Simulation summary

With HSE06 hybrid DFT, we obtain for trigonal GaSiO3 (P-31m, no. 162) (+0.75% shear strain between [1-100] and [0001]) a mean electron mass of 0.40 electron masses.
With r2SCAN meta-GGA, we obtain for hexagonal MgWN2 (P6_3/mmc, no. 194) a mean electron mass of 0.48 electron masses.